Task: estimate the r²SCAN+rVV10 result for the (021) surface of MoF6 (space group Pnma).
Answer: surface energy 0.14 J/m2

Q: What does r²SCAN+U give for tetragonal Ba2CuUO6 (space group I4/m)?
A: The formation energy is -2.92 eV/atom.

Q: What does DFT-r2SCAN give for Y7Rh3 (space group P63mc)?
A: The net magnetic moment is 0.03 μB/atom.

Q: What does DFT-r2SCAN give for Lu3AlO6 (space group R-3)?
A: The lattice thermal conductivity along a at 300 K by the Boltzmann equation in r2SCAN is 11.95 W/(m K), the lattice thermal conductivity along b at 300 K by the Boltzmann equation in r2SCAN is 11.95 W/(m K), the lattice thermal conductivity along c at 300 K by the Boltzmann equation in r2SCAN is 10.60 W/(m K), the free path beyond which half of the heat is carried at 300 K by the Boltzmann equation in r2SCAN is 127.1 nm, the mean lattice thermal conductivity with one isotope of each element at 300 K by the Boltzmann equation in r2SCAN is 11.50 W/(m K) and the share of the heat-carrying phonons' scattering that is by four-phonon collisions at 300 K by the Boltzmann equation in r2SCAN is 2.0 %.

Task: estimate the an independent-particle absorption spectrum (r²SCAN+rVV10, shifted to HSE06's gap) result for MoTe2O7 (space group P21/c).
Answer: calculated height of the onset of absorption above the band gap 0.08 eV, birefringence at 589 nm 0.105 and refractive index at 589 nm 2.27

Task: estimate the Boltzmann equation in r²SCAN, with Mg's mass set to 65.4 result for trigonal MgZrN2 (space group P3m1) (temperature: 300, mass of: Mg, mass: 65.4).
Answer: mean lattice thermal conductivity at 300 K by the Boltzmann equation in r2SCAN, with one element's mass changed 17.49 W/(m K), lattice thermal conductivity in its best direction at 300 K by the Boltzmann equation in r2SCAN, with one element's mass changed 18.71 W/(m K), lattice thermal conductivity in its worst direction at 300 K by the Boltzmann equation in r2SCAN, with one element's mass changed 15.04 W/(m K), ratio of the best direction's lattice thermal conductivity to the worst's at 300 K by the Boltzmann equation in r2SCAN, with one element's mass changed 1.24, mean lattice thermal conductivity with one isotope of each element at 300 K by the Boltzmann equation in r2SCAN, with one element's mass changed 18.38 W/(m K) and mean width of the phonons, as a share of their frequency, at 300 K by the Boltzmann equation in r2SCAN, with one element's mass changed 1.58 %

Q: What does DFT-r2SCAN give for Al5As3Se3 (space group Pmm2)?
A: The electronic permittivity by r2SCAN is 6.69.

Task: estimate the DFT-r2SCAN result for orthorhombic Sc3SiS2 (space group Immm).
Answer: volume 18.7 Å³/atom

Q: What does DFT-r2SCAN give for tetragonal Ta4BeAl(101) surface (space group P4/mcc)?
A: The work function is 4.14 eV.

Q: What does DFT-HSE06 give for tetragonal SrCdCl4 (space group I41/a) (temperature: 300)?
A: The lattice thermal conductivity in its best direction at 300 K by the Boltzmann equation in HSE06 is 0.83 W/(m K), the mean lattice thermal conductivity with one isotope of each element at 300 K by the Boltzmann equation in HSE06 is 0.80 W/(m K), the share of the heat-carrying phonons' scattering that is by four-phonon collisions at 300 K by the Boltzmann equation in HSE06 is 16.4 %, the free path beyond which half of the heat is carried at 300 K by the Boltzmann equation in HSE06 is 8.7 nm, the lattice thermal conductivity along a at 300 K by the Boltzmann equation in HSE06 is 0.83 W/(m K) and the lattice thermal conductivity along b at 300 K by the Boltzmann equation in HSE06 is 0.83 W/(m K).

Q: What does DFT-r2SCAN give for the (001) surface of Ca3PtZn2 (space group Pnma)?
A: The surface energy is 0.66 J/m2.

Q: What does DFT-r2SCAN give for YRh3In2 (space group P-3m1)?
A: The shear modulus is 61 GPa and the Young's modulus is 161 GPa.

Task: estimate the r²SCAN+U result for tetragonal CuCrSbO6 (space group P42nm) (remark: without scattering by spins).
Answer: lattice thermal conductivity along a at 300 K by the Boltzmann equation in r2SCAN+U 13.61 W/(m K), lattice thermal conductivity along b at 300 K by the Boltzmann equation in r2SCAN+U 13.61 W/(m K), lattice thermal conductivity along c at 300 K by the Boltzmann equation in r2SCAN+U 15.37 W/(m K), lattice thermal conductivity in its best direction at 300 K by the Boltzmann equation in r2SCAN+U 15.37 W/(m K) and mean lattice thermal conductivity with one isotope of each element at 300 K by the Boltzmann equation in r2SCAN+U 14.29 W/(m K)

Q: What does a fit to the RPA's screening (on r²SCAN's bands) give for tetragonal Ag2MgGeTe4 (space group I-42m)?
A: The inverse range of the screening is 1.13 Å⁻¹.

Task: estimate the Boltzmann equation in r²SCAN result for Cu2BeGeSe4 (space group I-42m).
Answer: share of the lattice thermal conductivity that is tunnelling between modes at 300 K by the Boltzmann equation in r2SCAN 1.22 % and mean width of the phonons, as a share of their frequency, at 300 K by the Boltzmann equation in r2SCAN 1.51 %

Q: What does r²SCAN+rVV10 give for tetragonal RbInTe2 (space group I4/mcm)?
A: The bulk modulus is 21 GPa.